Calculated properties

crystal  system  method  remark  result
polar orthorhombic (Pca21) Hf0.5Zr0.5O2 with Ge on 6.25% of the cation sites  (111) film, 0% biaxial strain, Hf15Zr15Ge2O64 SQS cell, single domain, axis 1 = long axis, axis 3 ∥ P (fluorite reference)  r2SCAN meta-GGA  not checked against measurements  e33 -1.83 C/m2; e31 -2.89 C/m2; e32 -1.88 C/m2; e15 -0.57 C/m2; e24 0.79 C/m2
polar orthorhombic (Pca21) ZrO2 with Al on 6.25% of the cation sites, Ce on 3.12% of the cation sites and compensating vacancies on 1.56% of the O sites  stress-free, one quasi-random Zr29Al2CeO63 cell, single domain, axis 1 the long one and 3 along the polarization as counted from fluorite  DFT-LDA  not checked against measurements  e33 -2.04 C/m2; e31 -0.80 C/m2; e32 -1.80 C/m2; e15 -0.09 C/m2; e24 0.88 C/m2
polar orthorhombic (Pca21) HfO2 with Mg on 3.12% of the cation sites and compensating vacancies on 1.56% of the O sites  (001) film, 0% biaxial strain, Hf31MgO63 SQS cell, single domain, axis 1 = long axis, axis 3 ∥ P (fluorite reference)  DFT (PBEsol)  not checked against measurements  e33 -1.20 C/m2; e31 -1.40 C/m2; e32 -1.35 C/m2; e15 -0.22 C/m2; e24 0.65 C/m2
La,Nb-codoped polar orthorhombic ZrO2 (Pca2₁) with 6.25% La and 6.25% Nb on the cation sites  (001) film, -2% biaxial strain, Zr28La2Nb2O64 SQS cell, single domain, axis 1 = long axis, axis 3 ∥ P (fluorite reference)  DFT (PBEsol)  not checked against measurements  e33 -1.17 C/m2; e31 -0.89 C/m2; e32 -1.74 C/m2; e15 -0.04 C/m2; e24 1.06 C/m2
ferroelectric orthorhombic (Pca2_1) HfO2 with 3.12% uncompensated oxygen vacancies (per O site)  monodomain (111) film under +2% biaxial epitaxial strain, Hf32O62 cell, long axis along 1, polarization (relative to fluorite) along 3  DFT-LDA  not checked against measurements  e33 -1.60 C/m2; e31 -1.63 C/m2; e32 -1.42 C/m2; e15 -0.24 C/m2; e24 0.75 C/m2
wurtzite-type GaN with gadolinium substituted on 33.3% of the cation sites  (0001) film, biaxial strain ε = -3%, one Ga32Gd16N48 quasirandom cell, no domain walls  r2SCAN+rVV10  not checked against measurements  e33 0.68 C/m2; e31 -0.83 C/m2; e15 -0.73 C/m2; e31,f -1.14 C/m2
polar orthorhombic (Pca21) HfO2 with Al on 3.12% of the cation sites and F on 1.56% of the anion sites  stress-free, one quasi-random Hf31AlO63F cell, single domain, axis 1 the long one and 3 along the polarization as counted from fluorite  DFT (PBEsol)  not checked against measurements  e33 -1.36 C/m2; e31 -1.80 C/m2; e32 -1.49 C/m2; e15 -0.31 C/m2; e24 0.63 C/m2
Al,Nb-codoped polar orthorhombic HfO2 (Pca2₁) with 3.12% Al and 3.12% Nb on the cation sites  zero external stress, one Hf30AlNbO64 SQS supercell, one domain, index 1 for the long axis and 3 for the polar axis, pointing along P relative to fluorite  HSE06 hybrid DFT  not checked against measurements  e33 -1.45 C/m2; e31 -2.43 C/m2; e32 -1.58 C/m2; e15 -0.43 C/m2; e24 0.58 C/m2
polar orthorhombic (Pca21) Hf0.5Zr0.5O2 with Sc on 6.25% of the cation sites and compensating vacancies on 1.56% of the O sites  (111) film, 0% biaxial strain, Hf15Zr15Sc2O63 SQS cell, single domain, axis 1 = long axis, axis 3 ∥ P (fluorite reference)  r2SCAN meta-GGA  not checked against measurements  e33 -1.10 C/m2; e31 -1.54 C/m2; e32 -1.48 C/m2; e15 -0.24 C/m2; e24 0.67 C/m2
wz-ZnO:Li,Sc with 8.33% Li and 8.33% Sc as percentages of all cation sites  no applied stress, one SQS realization with cell contents Zn40Li4Sc4O48, uniformly poled (one domain)  r2SCAN+rVV10  not checked against measurements  e33 1.40 C/m2; e31 -0.71 C/m2; e15 -0.46 C/m2; e31,f -1.62 C/m2
polar orthorhombic (Pca21) Hf0.5Zr0.5O2 with Ce on 25% of the cation sites  zero external stress, one Hf12Zr12Ce8O64 SQS supercell, one domain, index 1 for the long axis and 3 for the polar axis, pointing along P relative to fluorite  DFT-LDA  not checked against measurements; the polar phase is strongly distorted; functionals disagree widely  e33 -0.63 C/m2
aluminum- and scandium-doped Pca2_1 Hf0.5Zr0.5O2 with the two dopants on 3.12% and 3.12% of the cation sites respectively and 1.56% of the O sites vacant for charge compensation  zero external stress, one Hf15Zr15AlScO63 SQS supercell, one domain, index 1 for the long axis and 3 for the polar axis, pointing along P relative to fluorite  DFT (PBEsol)  not checked against measurements  e33 -1.41 C/m2; e31 -1.63 C/m2; e32 -1.56 C/m2; e15 -0.21 C/m2; e24 0.75 C/m2
wurtzite-type Al0.67Sc0.33N with boron substituted on 16.7% of the cation sites  (0001) film, biaxial strain ε = +1%, one Al24Sc16B8N48 quasirandom cell, no domain walls  DFT (PBEsol)  not checked against measurements  e33 2.92 C/m2; e31 -0.52 C/m2; e15 -0.23 C/m2; e31,f -2.60 C/m2
Al,W-codoped polar orthorhombic ZrO2 (Pca2₁) with 6.25% Al and 3.12% W on the cation sites  zero external stress, one Zr29Al2WO64 SQS supercell, one domain, index 1 for the long axis and 3 for the polar axis, pointing along P relative to fluorite  r2SCAN meta-GGA  not checked against measurements  e33 -2.14 C/m2; e31 -2.70 C/m2; e32 -2.32 C/m2; e15 -0.44 C/m2; e24 0.93 C/m2
wurtzite GaN alloyed with Zn at 2.08% of the metal sites and O at 2.08% of the non-metal sites  no applied stress, one SQS realization with cell contents Ga47ZnN47O, uniformly poled (one domain)  HSE06 hybrid DFT  not checked against measurements  e33 0.78 C/m2; e31 -0.41 C/m2; e15 -0.29 C/m2; e31,f -0.60 C/m2
wz-AlN:Ca,Zr with 16.7% Ca and 16.7% Zr as percentages of all cation sites  (0001) film, biaxial strain ε = -3%, one Al32Ca8Zr8N48 quasirandom cell, no domain walls  DFT-LDA  not checked against measurements  e33 1.26 C/m2; e31 -0.94 C/m2; e15 -0.66 C/m2; e31,f -1.53 C/m2